cubic CsPbF3 [Pm-3m] was studied in PET-MAD corrected by r²SCAN, by classical dynamics (remark: an upper limit), where its log₁₀ D*_F (800 K, perfect crystal, MD with DFT-corrected potential, value or upper limit) equals -7.06 cm²/s and its base-10 logarithm of the partial ionic conductivity of fluorine at 800 K with no defects introduced (value or upper bound) equals -2.18 log₁₀ of S/cm.
Rb2BaHgF6 [P21, no. 4] (element: F, temperature: 800, vacancies: 0) was studied in PET-MAD corrected by r²SCAN, by classical dynamics, where its log₁₀ D*_F (800 K, perfect crystal, MD with DFT-corrected potential, value or upper limit) equals -5.20 cm²/s, its base-10 logarithm of the partial ionic conductivity of fluorine at 800 K with no defects introduced (value or upper bound) equals -0.26 log₁₀ of S/cm and its Ea for F diffusion (perfect lattice, DFT-corrected MLIP-MD) equals 0.33 eV.
Pb2CdF6 [Immm, no. 71] (element: F, temperature: 800, vacancies: 0) was studied in PET-MAD corrected by r²SCAN, by classical dynamics, where its log₁₀ D*_F (800 K, perfect crystal, MD with DFT-corrected potential, value or upper limit) equals -4.91 cm²/s, its base-10 logarithm of the partial ionic conductivity of fluorine at 800 K with no defects introduced (value or upper bound) equals 0.30 log₁₀ of S/cm and its Ea for F diffusion (perfect lattice, DFT-corrected MLIP-MD) equals 0.28 eV.